Computed values

With r2SCAN with HSE06 band edges, we obtain for the barium self-interstitial in orthorhombic Ba3O7Ti2 (Fmm2) (at the defect's most favorable μ limit) (remark: further charges may be stable) a defect formation energy at the valence band maximum (q = +2) of -1.66 eV.

With r2SCAN with HSE06 band edges, we obtain for Sr on Nd's site in Sr2NdTaO6 (P21/c) (in the growth that favours it most) a defect formation energy at the valence band maximum (q = 0) of 1.07 eV.

With r2SCAN+rVV10 with HSE06 band edges, we obtain for manganese substituting for zinc in tetragonal AgInTe4Zn2 (I-42m) (at the defect's most favorable μ limit) a defect formation energy at the valence band maximum (q = +1) of 0.37 eV and a defect formation energy at the valence band maximum (q = 0) of 0.05 eV.

With r2SCAN with HSE06 band edges, we obtain for the boron self-interstitial in monoclinic BNa3P2 (P21/c) (at the defect's most favorable μ limit) (remark: further charges may be stable) a defect formation energy at the valence band maximum (q = +3) of 1.23 eV, a defect formation energy at the valence band maximum (q = +2) of 1.27 eV, a defect formation energy at the valence band maximum (q = +1) of 1.44 eV, a defect formation energy at the valence band maximum (q = 0) of 2.51 eV, a defect formation energy at the valence band maximum (q = -1) of 3.85 eV and a defect formation energy at the valence band maximum (q = -2) of 6.08 eV.